Simulation summary

crystal; system; functional; remark; net growth per cycle (GPC) of Mo at 200 °C [atoms/nm²]; net growth per cycle (GPC) of Mo at 300 °C [atoms/nm²]; net growth per cycle (GPC) of Mo at 400 °C [atoms/nm²]
two-step thermal ALD of Mo on Mo(110), with a Mo(CH₂CHCHCH₂)₃ dose followed by a 1,3-cyclohexadiene dose; doses: 10 Pa for 2 s then 100 Pa for 10 s, with 5 s purges, chd: 1,3-cyclohexadiene; a mean-field microkinetic model on RPBE//rev-vdW-DF2 (worse than guessing on published processes); "this model missed its lab check; the precursor already loosens a ligand as it lands; the model has no sink for the precursor's carbon, so any that stays limits growth; no growth of Mo, with solid C favoured; that may be false, as this functional puts deposition too far uphill"; 0.00; 0.00; 0.00